First-principles data

Q: What does RPBE give for a 2D sheet of tungsten disulfide (bilayer, one layer rotated by 180°, S directly above W)?
A: The electron affinity is 3.75 eV.

Task: estimate the r2SCAN result for LaTeF (No. 186) (remark: doubtful).
Answer: mean electron mass 1.46 electron masses

Task: estimate the HSE06 result for a 2D sheet of WSeTe (bilayer, one layer rotated by 180°, Te at the hollow site) (remark: doubtful).
Answer: electron affinity 4.35 eV

Task: estimate the PBEsol result for PdRh (No. 166) (superlattice period 1 + 1).
Answer: density 12.42 g/cm³, mean distance to the nearest neighbour 2.703 Å, lattice constant a 2.707 Å, lattice constant c 13.23 Å, mean distance from Pd to its 12 nearest neighbours 2.705 Å and mean distance from Rh to its 12 nearest neighbours 2.705 Å

Task: estimate the r2SCAN result for antiperovskite lithium oxychloride.
Answer: volume 11.3 Å³ per atom

Task: estimate the MACE-MPA-0 (machine-learned potential) result for HfSn3Se8 (No. 166).
Answer: shear modulus (Hill average) 16.33 GPa, Young's modulus (Hill average) 41.10 GPa, elastic constant C11 54.11 GPa, elastic constant C12 18.47 GPa, elastic constant C13 13.68 GPa and elastic constant C33 55.85 GPa

Task: estimate the PBE result for NiPtFe2 (No. 123) (superlattice period 1 + 1).
Answer: density 11.91 g/cm³, mean distance to the nearest neighbour 2.558 Å, lattice constant a 2.650 Å, lattice constant c 7.254 Å, mean distance from Ni to its 12 nearest neighbours 2.568 Å and mean distance from Pt to its 12 nearest neighbours 2.677 Å

Q: What does PBE give for Ba2TeSe (No. 129) (superlattice period 2 + 2)?
A: The hole mass (harmonic mean over directions) is 0.381 m_e.

Q: What does PBE+D3(BJ) give for In2AlGaSb4 (No. 160) (superlattice period 1 + 1)?
A: The energy of formation is -0.06 eV per atom.

Task: estimate the PBE+D3(BJ) result for Mo2S2TeSe (R3m) (2 + 2 superlattice).
Answer: volume 19.4 Å³ per atom

Task: estimate the PBE result for FeNiSeTe (P-6m2) (4 + 4 superlattice).
Answer: density 7.671 g/cm³, mean distance to the nearest neighbour 2.525 Å, lattice constant a 3.928 Å, lattice constant c 20.81 Å, mean distance from Fe to its 8 nearest neighbours 2.610 Å and mean distance from Ni to its 8 nearest neighbours 2.614 Å

Q: What does PBEsol give for SrSeS (No. 67) (superlattice period 2 + 2)?
A: The volume is 27.1 Å³ per atom.

Task: estimate the LDA result for a sheet of InGaTe2 (two layers, turned 180°, Te over In) (remark: doubtful).
Answer: ionization potential 5.22 eV

Q: What does PBE+D3(BJ) give for a 2D sheet of titanium diselenide (bilayer, one layer rotated by 180°, Se directly above Se)?
A: The binding energy of the two layers is 0.342 J/m².

Task: estimate the PBE+D3(BJ) result for tungsten sulfoselenide (No. 187) (superlattice period 4 + 4).
Answer: volume 18.6 Å³ per atom

Q: What does LDA give for a sheet of GeSb2S4 (remark: doubtful)?
A: The electron affinity is 5.15 eV.

Q: What does revPBE give for VGeO4 (No. 65) (superlattice period 1 + 1)?
A: The largest spin moment on one atom is 0.783 μB.

Q: What does EAM (force field) give for Ti2CoCu (P4/nmm)?
A: The shear modulus (Hill average) is 34.97 GPa, the Young's modulus (Hill average) is 95.42 GPa, the elastic constant C11 is 126.5 GPa, the elastic constant C12 is 112.8 GPa, the elastic constant C13 is 110.8 GPa and the elastic constant C33 is 134.2 GPa.

Q: What does HSE06 give for a 2D sheet of indium monosulfide (bilayer, one layer rotated by 180°, S at the hollow site)?
A: The theoretical smallest direct gap is 2.221 eV.

Task: estimate the PBEsol result for Y2TaNbO8 (No. 115) (superlattice period 1 + 1).
Answer: volume 14.5 Å³ per atom

Q: What does LDA (VWN) give for a 2D sheet of Ti2Te2P (bilayer, one layer rotated by 180°, Te directly above Te)?
A: The density of states within about 0.2 eV of the Fermi level is 0.477 states/eV per atom.

Q: What does PW91 give for face-centered cubic aluminum?
A: The theoretical band gap is 0.00 eV.
As measured, it has a band gap of 0 eV (a metal, no gap).

Task: estimate the LDA result for Cu4CoNiSn2 (No. 12) (superlattice period 2 + 2).
Answer: energy of formation 0.04 eV per atom

Q: What does PET-OMat-S (machine-learned potential) give for Mg2Cu2SnSb (No. 115) (superlattice period 1 + 1)?
A: The energy of formation is -0.22 eV per atom.